DFT results

According to GGA-PBE, ScInO3 (No. 161) has a lowest zone-centre optic mode frequency (negative when imaginary) of 132.3 1/cm.